According to r2SCAN, Ac4Pd5Bi (Immm) has a width of the central 80% of the occupied Pd d states of 1.92 eV. At the r2SCAN level, Ca2Mn2NiAs3 (P63/mmc) shows a largest atomic magnetic moment of 3.95 μB, a J_s of 0.00 T, a magnitude of the spin polarization at the Fermi level of 0.0 % and a min(E_non-FM) − E_FM of -342 meV per magnetic atom. According to r2SCAN, Y2ZrO5 (C2/c) has a calculated energy gap of 3.87 eV. According to HSEsol, Cs2BeAs2 (C2/c) has a calculated smallest direct band-gap energy E_g,dir of 2.19 eV, a density ρ of 4.47 g/cm^3 and an energy relative to competing phases of 130 meV per atom. According to r²SCAN+rVV10, UV2O6 (P-31m) has a net spin moment of 0.44 μB per atom. According to HSE06, Hf7Ti3O20 (P-1) has a V/N of 11.1 Å3/atom. According to PBEsol, YbBrF (P4/nmm) has a Hubbard-I promotion energy of an f electron into empty conduction states of 3.0 eV. At the r2SCAN level, Fe4AlSi8 (P4/mmm) shows a net spin moment of 0.00 μB per atom. According to r²SCAN+rVV10, BiCdO2Cl (Amm2) has a density ρ of 6.88 g/cm^3 and a crystal binding energy relative to isolated atoms of 3.56 eV atom⁻¹. At the r2SCAN level, FeIr2Zn (Fm-3m) shows a calculated energy gap of 0.00 eV. According to r2SCAN, Sr2CdWO6 (C2/m) has a net spin moment of 0.00 μB per atom. According to rev-vdW-DF2, Dy2RuGa6 (Fm-3m) has a density ρ of 8.47 g/cm^3, an energy relative to competing phases of 29 meV per atom and a N(E_F) of 0.53 per eV per atom. According to r²SCAN+rVV10, Gd2O2IBr (P4mm) has a calculated smallest direct band-gap energy E_g,dir of 3.63 eV. According to PBEsol+U+V (U and V by linear response), CoMnIn2O6 (P21/c) (element: Mn) has a largest atomic magnetic moment from PBEsol+U+V of 2.95 μB. At the r2SCAN level, Ba2LaPuO6 (P21/c) shows an energy required to liberate one O2 molecule of 6.17 eV per molecule and a mass of O2 liberated in step 1 per unit mass of starting material of 1.1 %. At the the Bethe-Salpeter equation (on r²SCAN's bands) level, Ba2PbHfO6 (R-3) shows a BSE-calculated electron–hole binding energy of the lowest-lying spin-singlet exciton of 0.332 eV and an energy spacing from the lowest singlet exciton (S_1) to the first nondark one of 332 meV. According to r2SCAN, LaGeRuO6 (P-31m) has a density ρ of 5.80 g/cm^3, an energy relative to competing phases of -8 meV per atom and a crystal binding energy relative to isolated atoms of 5.59 eV atom⁻¹. At the r2SCAN level, LiGeSiN3 (Cc) shows a net spin moment of 0.00 μB per atom. At the PBE level, KBa2InTe4 (I-42m) shows a net spin moment of 0.00 μB per atom. According to r²SCAN+rVV10, Na3Fe5O8 (P-4) has a net spin moment of 0.19 μB per atom. According to r2SCAN, LiLaTc2O6 (R32) has a density ρ of 6.24 g/cm^3, an energy relative to competing phases of 41 meV per atom and a crystal binding energy relative to isolated atoms of 5.79 eV atom⁻¹. According to r2SCAN, Zr4Rh (I4/m) has a V/N of 20.8 Å3/atom. At the r²SCAN+rVV10, harmonic level, CsVN2 (Fd-3m) shows a lowest zone-centre optical mode frequency calculated with r2SCAN (negative if imaginary) of 94 cm^-1, a maximum Γ-point phonon frequency ω_max (r²SCAN, no non-analytic term correction) of 1051 cm^-1, a lowest r2SCAN vibrational frequency among modes that double the unit cell (negative for an imaginary mode) of 42 cm^-1, a largest-magnitude imaginary frequency in the r2SCAN phonon spectrum (shown as negative, 0 if none) of 0 cm^-1, a maximum phonon frequency (r2SCAN) of 1051 cm^-1 and a first moment of the normalized r2SCAN phonon density of states of 334 cm^-1. According to r²SCAN+U, Co2V4O13 (C2/m) has a V/N of 11.0 Å3/atom. At the a test of r²SCAN's magnetic order (no splitting calculated) level, AgMgO2 (P42/mmc) shows a mean altermagnetic spin-splitting energy calculated with the HSE06 hybrid functional of 0.000 eV. According to r²SCAN+rVV10, RbPd4B2 (Cmmm) has a V/N of 18.1 Å3/atom. According to r2SCAN, NaSrIn8 (P4/mmm) has a calculated energy gap of 0.00 eV. At the PBEsol level, Rb2AgIrF6 (Fm-3m) shows a V/N of 16.5 Å3/atom. According to PBE, CdI2-type ZrS2 has a density ρ of 3.24 g/cm^3 and a crystal binding energy relative to isolated atoms of 5.67 eV atom⁻¹. Experiment gives it a density of 3.87 g/cm³ (C6 (CdI2 type), 298 K) and a cohesive energy of 5.98 eV per atom (heats of formation). According to r²SCAN+rVV10, Sr2HfSe4 (Pbam) (remark: the crystal is unstable) has a ΔE for loss of solid elemental Se of 1.62 eV per Se atom. According to r2SCAN, Na2BaW2O8 (P-3) has a calculated energy gap of 5.41 eV. According to r²SCAN+rVV10, cubic Rb2HfI6 has a bulk modulus B_0 of 15 GPa.